* an adlayer of atomic N on Ni-terminated δ-Ni2Si(100) (axes b < a < c), 1.05 nm² cell: optB88-vdW//rev-vdW-DF2 (remark: not checked against measurements; the surface itself rearranges) E_f per adsorbate at 5.7 nm⁻² (average, referenced to N2(g)) 0.28 eV
* layer of atomically adsorbed iodine on the (010) face of NiSi terminated by Ni and Si (indexed with b < a < c), A = 1.16 nm²: r²SCAN+rVV10//rev-vdW-DF2 (remark: not checked against measurements) E_f per adsorbate at 6.1 nm⁻² (average, referenced to I2(g)) -1.68 eV, E_f per adsorbate at 6.9 nm⁻² (average, referenced to I2(g)) -1.54 eV, E_f per adsorbate at 7.8 nm⁻² (average, referenced to I2(g)) -1.47 eV
* adsorbed NH2 layer on Mo–N-terminated β-phase Mo2N(001), A = 1.08 nm²: RPBE//rev-vdW-DF2 (remark: not checked against measurements) E_form per adsorbate (mean, 0.9 nm⁻², reference states NH3(g), H2(g)) -0.49 eV, E_form per adsorbate (mean, 3.7 nm⁻², reference states NH3(g), H2(g)) -0.52 eV, E_form per adsorbate (mean, 5.6 nm⁻², reference states NH3(g), H2(g)) -0.51 eV, E_form per adsorbate (mean, 6.5 nm⁻², reference states NH3(g), H2(g)) -0.46 eV, E_form per adsorbate (mean, 7.4 nm⁻², reference states NH3(g), H2(g)) -0.44 eV, E_form per adsorbate (mean, 9.3 nm⁻², reference states NH3(g), H2(g)) -0.30 eV
* layer of C adatoms on tetragonal MoSi2(110) with Mo/Si termination, A = 1.25 nm²: RPBE//rev-vdW-DF2 (remark: not checked against measurements; the surface itself rearranges; lies above a mixture of thinner and denser layers in rev-vdW-DF2; may be far too high, as forms that rebuild the surface were set aside) E_form per adsorbate (mean, 8.0 nm⁻², reference states CH4(g), H2(g)) 2.86 eV
* an adlayer of atomic O on Co/Si-terminated CoSi2(110), 1.21 nm² cell: r²SCAN+rVV10//rev-vdW-DF2 (remark: not checked against measurements; the surface itself rearranges; lies above a mixture of thinner and denser layers in rev-vdW-DF2; may be far too high, as forms that rebuild the surface were set aside) E_f per adsorbate at 14.8 nm⁻² (average, referenced to O2(g)) -3.66 eV
* NH adsorbed on Al/Rh-terminated RhAl(110), A = 1.01 nm²: optB88-vdW//rev-vdW-DF2 (remark: not checked against measurements; the surface itself rearranges; may be far too high, as forms that rebuild the surface were set aside) E_form per adsorbate (mean, 13.8 nm⁻², reference states NH3(g), H2(g)) 0.33 eV
* NH adsorbed on Si/Ti-terminated Ti5Si3(0001), A = 1.44 nm²: r²SCAN+rVV10//rev-vdW-DF2 (remark: not checked against measurements; the surface itself rearranges; run without spin, with rev-vdW-DF2's change with spin added; the program warned about an electronic state) E_form per adsorbate (mean, 12.5 nm⁻², reference states NH3(g), H2(g)) -0.70 eV, E_form per adsorbate (mean, 14.6 nm⁻², reference states NH3(g), H2(g)) -0.60 eV
* adlayer of acac on Al-terminated RuAl(100), 1.61 nm² cell, acac: acetylacetonate: rev-vdW-DF2 (remark: not checked against measurements) average formation energy per adsorbate at a coverage of 0.6 nm⁻², relative to gas-phase CH4, H2O and H2 2.82 eV, average formation energy per adsorbate at a coverage of 2.5 nm⁻², relative to gas-phase CH4, H2O and H2 2.73 eV, average formation energy per adsorbate at a coverage of 3.1 nm⁻², relative to gas-phase CH4, H2O and H2 2.83 eV, average formation energy per adsorbate at a coverage of 3.7 nm⁻², relative to gas-phase CH4, H2O and H2 3.16 eV, average formation energy per adsorbate at a coverage of 5.0 nm⁻², relative to gas-phase CH4, H2O and H2 3.86 eV
* Cp/Si-terminated NbSi2(10-12), A = 1.53 nm²: r²SCAN+rVV10//rev-vdW-DF2 (remark: not checked against measurements; the surface itself rearranges) E_form per adsorbate (mean, 5.2 nm⁻², reference states CH4(g), H2(g)) 6.58 eV, E_form per adsorbate (mean, 5.9 nm⁻², reference states CH4(g), H2(g)) 6.79 eV
* BH adlayer on the Pt(111) surface, A = 1.29 nm²: optB88-vdW//rev-vdW-DF2 (remark: the surface itself rearranges; at best metastable in rev-vdW-DF2) E_form per adsorbate (mean, 21.8 nm⁻², reference states BH3(g), H2(g)) -1.06 eV, E_form per adsorbate (mean, 22.5 nm⁻², reference states BH3(g), H2(g)) -1.03 eV
* SiCl adlayer on the Rh(211) surface, A = 1.07 nm²: RPBE//rev-vdW-DF2 (remark: the surface itself rearranges; at best metastable in rev-vdW-DF2) average formation energy per adsorbate at a coverage of 10.3 nm⁻², relative to gas-phase SiH4, HCl and H2 -1.79 eV
* HCOO adlayer on the Ru(10-15) surface, A = 1.35 nm²: rev-vdW-DF2 (remark: a forced packing, past saturation) average formation energy per adsorbate at a coverage of 11.8 nm⁻², relative to gas-phase H2O, CH4 and H2 1.63 eV
* atomic cobalt adsorbed as a layer on Al/Co-terminated CoAl(110), A = 0.91 nm²: RPBE//rev-vdW-DF2 (remark: not checked against measurements; may include the slab's own magnetism) average formation energy per adsorbate with respect to solid Co, 17.6 adsorbates/nm² 0.16 eV
* C2H5 adlayer on the Co(0001) surface, A = 0.85 nm²: rev-vdW-DF2 (remark: not checked against measurements) E_form per adsorbate (mean, 1.2 nm⁻², reference states CH4(g), H2(g)) 1.00 eV, E_form per adsorbate (mean, 2.4 nm⁻², reference states CH4(g), H2(g)) 1.03 eV, E_form per adsorbate (mean, 3.5 nm⁻², reference states CH4(g), H2(g)) 1.05 eV, E_form per adsorbate (mean, 4.7 nm⁻², reference states CH4(g), H2(g)) 1.07 eV, E_form per adsorbate (mean, 5.9 nm⁻², reference states CH4(g), H2(g)) 1.22 eV, E_form per adsorbate (mean, 8.2 nm⁻², reference states CH4(g), H2(g)) 1.51 eV
* surface-bound CHC on the Al-terminated (001) plane of theta-phase CuAl2, A = 1.46 nm²: r²SCAN+rVV10//rev-vdW-DF2 (remark: not checked against measurements; the surface itself rearranges; the thin slab's top layer has slid) E_form per adsorbate (mean, 5.5 nm⁻², reference states CH4(g), H2(g)) 3.53 eV
* CH3C overlayer on ZrSi2(021) (Si termination, c < a < b), A = 0.92 nm²: RPBE//rev-vdW-DF2 (remark: not checked against measurements) E_form per adsorbate (mean, 1.1 nm⁻², reference states CH4(g), H2(g)) 2.09 eV, E_form per adsorbate (mean, 2.2 nm⁻², reference states CH4(g), H2(g)) 2.12 eV, E_form per adsorbate (mean, 3.3 nm⁻², reference states CH4(g), H2(g)) 2.16 eV, E_form per adsorbate (mean, 4.4 nm⁻², reference states CH4(g), H2(g)) 2.32 eV, E_form per adsorbate (mean, 5.5 nm⁻², reference states CH4(g), H2(g)) 2.46 eV, E_form per adsorbate (mean, 6.6 nm⁻², reference states CH4(g), H2(g)) 2.58 eV